Simulation summary

Crystal, Case, Theory, Remark, Result
the aqueous cleavage of the Si-O bond of Si(OSiH3)F2-OSiH3 (a cluster model of SiO2) by HF2⁻, "3 further explicit waters, etchant at 1 mol/L, associative path", LC-ωPBE-D3(BJ)/SMD//B3LYP-D4, this method missed its lab check, "relative Gibbs energy of the post-reaction complex (25 °C, separated reactants as zero) -1.7 kJ mol⁻¹"
the reaction Al(CH3)* + H* → Al* + CH4* on Ni(111), -, harmonic transition-state theory on rev-vdW-DF2, this method missed its lab check on barriers, "log10 of the forward reaction rate per site in s⁻¹ at unit coverages and 200 °C -7.2; log10 of the forward reaction rate per site in s⁻¹ at unit coverages and 300 °C -3.7; log10 of the forward reaction rate per site in s⁻¹ at unit coverages and 400 °C -1.3; 300 °C reverse rate constant per site at unit coverages, log10(k/s⁻¹) 1.5"
"substrate-free HfO₂ film 8 cation layers thick, cut parallel to the (100) plane of the tetragonal P42/nmc crystal", "Miller indices referred to a 3.6 × 3.6 × 5.2 Å cell, 3 H₂O adsorbed per 37 Å² surface cell on each side", r2SCAN on r2SCAN+rVV10 geometries, the same calculation in r2SCAN+rVV10 missed its lab check; it may have no barrier to the lower form; only metastable, "E_surf (mean of both faces, relative to the crystal and free H2O at 0 K) -0.25 J m⁻²"
Mg-doped polar orthorhombic ZrO₂ (Pca2₁) with Mg on 3.12% of cation sites and charge-compensating vacancies on 1.56% of O sites, "one Zr₃₁MgO₆₃ quasi-random supercell as a single-domain (001) film, equibiaxial strain of +2%, Voigt axes set with 1 on the long axis and 3 on the polarization vector counted from the fluorite structure", r2SCAN+rVV10, not checked against measurements, stiffness coefficient C11 244 GPa; stiffness coefficient C22 349 GPa; stiffness coefficient C33 343 GPa; stiffness coefficient C23 106 GPa; stiffness coefficient C13 70 GPa; stiffness coefficient C12 71 GPa
isolated neutral Ge–As atom pair, "collision treated classically, repulsive wall only, lowest state found, as a function of relative translational energy", scalar-relativistic LDA, not checked against measurements, diffusion cross section at 100 eV 3.74 Å²; diffusion cross section at 300 eV 2.37 Å²; diffusion cross section at 1000 eV 1.34 Å²; diffusion cross section at 3000 eV 0.692 Å²
low-density a-InGaZnO₄ (ρ = 5.24 g/cm³), "O atom (bonded to 2 In, 1 Ga and 1 Zn; to 2 In and 1 Ga without the defect; 2.85 Å from the defect) at an O vacancy holding one H (charge +1; as H on metal; the missing O was bonded to 2 Ga and 1 Zn; nearest metals Ga at 1.7 Å, Zn at 1.8 Å, Ga at 2.8 Å, Zn at 3.4 Å and Ga at 3.7 Å)", HSE06 on r2SCAN geometries, such values missed their lab check; a learned potential made the glass; the structure isn't a minimum in HSE06; includes a lasting rearrangement of the glass, oxygen-17 quadrupolar coupling C_Q -2.62 MHz
amorphous In-Ga-Zn-O (In:Ga:Zn = 1:2:1), O atom (of those within 4 Å) whose 1s level changes most at interstitial H (charge -1), r2SCAN, such values missed their lab check; a learned potential made the glass; most sites include a lasting rearrangement of the glass; most sites probably have a lower form, ¹⁷O C_Q magnitude (mean of 15 sites) 3.72 MHz; lower end of the range of ¹⁷O C_Q magnitudes across 15 sites 2.66 MHz; highest absolute value of C_Q(¹⁷O) across 15 sites 5.43 MHz; 1σ spread in the magnitude of C_Q(¹⁷O) across 15 sites 0.87 MHz
freestanding (1̄11)-oriented monoclinic ZrO₂ (P21/c) thin film with a thickness of 5 cation layers, "-1.5% in-plane biaxial strain, unpassivated", r2SCAN+rVV10, not checked against measurements, "E_surf (mean of both faces, relative to the equally strained crystal) 1.32 J m⁻²; energy with respect to strain-free monoclinic bulk (P21/c) 374.9 meV per cation; energy of the equally strained parent crystal relative to the unstrained bulk monoclinic (P21/c) phase 21.0 meV per cation; absolute vacuum-level difference between the two surfaces 0.00 eV"
"native oxide of Co metal (wurtzite CoO(0001) model, 5.7 bridging OH groups per nm²)", "reaction C5H7O2* + H* → Hacac at a full inhibitor layer of acetylacetone (enol) (bound by Hacac + OH* → C5H7O2* + H2O; 2.8 per nm²), 1.40 nm² surface unit cell", transition-state theory on r2SCAN+rVV10, this method missed its lab check on layers' densities and losses, log10 k in s⁻¹ for the product desorption step at 250 °C 6.1
O-vacancy defect near the interface of an amorphous ZrO₂ film on amorphous Al₂O₃, "site in the amorphous ZrO₂ film, 1.8 Å off interface 1, CN = 4 (Zr)", HSE06, one site in one model, net spin magnetic moment in charge state +2 0.00 μB; nearest Zr–Zr spacing across the vacancy for q = +2 3.27 angstrom
"clean NiSi(010) (Pnma setting, b the shortest axis)", "N atom (bonded to C and N, and to Si of the surface) of intact adsorbed benzotriazole, areal coverage of 0.89 per square nanometer", RPBE ΔSCF on r2SCAN+rVV10 geometries, "its lab check passed, but had no case like this; the thin slab distorts; the surface is metastable, as it has a lower form", "EB(N 1s) (EF = 0, calibrated to one experimental line) 399.14 eV"
the reaction CH3N* → CH2N* + H* on Co/Si-terminated CoSi(100), -, RPBE//rev-vdW-DF2, -, transition-state energy relative to the adsorbed reactant 0.78 eV